Within PET-OMat-S (machine-learned potential), Cu<sub>8</sub>Al [C2/m] is found to have a VRH shear modulus G of 49.41 GPa, a Hill Young's modulus E<sub>H</sub> of 132.3 GPa, an isotropic Poisson ratio (VRH) of 0.339, a longitudinal sound velocity v<sub>l</sub> (polycrystalline) of 4.979 km s⁻¹, a transverse sound velocity v<sub>t</sub> of the polycrystalline aggregate of 2.456 km s⁻¹ and an elastic Debye temperature θ<sub>D</sub> of 358.0 K.
Within r2SCAN+SOC, Zr2Au4Ga3 [C2/m] (remark: doubtful: it includes the strain energy of another functional's geometry) is found to have a formation energy of -0.46 eV/atom.
Within rVV10, CrCl<sub>2</sub> (chromium dichloride) [Cmc2<sub>1</sub>] (remark: not the ground state) is found to have a bulk modulus B<sub>0</sub> of 22 GPa.
C22H24S2 [P-1] (at 2 GPa) was studied in mBEEF (remark: doubtful: the result may owe much to the strain of another method's geometry), where its electron effective mass equals 5.56 mₑ.
Ca2Ta2O7 [Fd-3m] (+1% biaxial strain in the (001) plane) was studied in DFT (PBEsol), where its calculated bandgap energy equals 2.33 eV.
Within r2SCAN+D3(BJ), C<sub>9</sub>H<sub>5</sub>N [P-1] (2 GPa) is found to have a harmonic mean of the directional hole effective masses of 2.827 mₑ.
Hf<sub>2</sub>ZnC [P6<sub>3</sub>/mmc] was studied in PET-OMat-S (machine-learned potential), where its formation energy equals -0.61 eV/atom.
Within MACE-MPA-0 (machine-learned potential), Sc<sub>2</sub>RhCoGa<sub>4</sub> [Amm2] is found to have a VRH shear modulus G of 43.81 GPa, a Hill Young's modulus E<sub>H</sub> of 116.1 GPa, an isotropic Poisson ratio (VRH) of 0.325, a longitudinal sound velocity v<sub>l</sub> (polycrystalline) of 4.973 km s⁻¹, a transverse sound velocity v<sub>t</sub> of the polycrystalline aggregate of 2.531 km s⁻¹ and an elastic Debye temperature θ<sub>D</sub> of 334.4 K.